DFT results

* baddeleyite-type HfO₂, Nb–F complex (Nb_Hf–Fᵢ), charge -1, spin 1/2, about C1 symmetry, nucleus: O with 2 Hf at 2.04 to 2.05 Å and 1 Nb at 2.09 Å, 2.09 Å from the atom with the most spin: PBEsol on HSE06 geometries isotropic hyperfine parameter a for ¹⁷O 2.12 MHz, ¹⁷O dipolar hyperfine coupling T (A∥ = a_iso + 2T) -3.49 MHz, atomic spin population (Voronoi partitioning) 0.033 electrons
* α-Al₂O₃, Ca–Cl complex (Ca_Al–Cl_O), charge +2, spin 1, about C1 symmetry, nucleus: O with 3 Al at 1.88 to 1.95 Å, 1 O at 2.13 Å and 1 Ca at 2.18 Å, 5.85 Å from the atom with the most spin: r2SCAN on HSE06 geometries (remark: in a test radical the isotropic part was over 25% off the all-electron value) isotropic hyperfine parameter a for ¹⁷O -41.4 MHz, ¹⁷O dipolar hyperfine coupling T (A∥ = a_iso + 2T) -34.7 MHz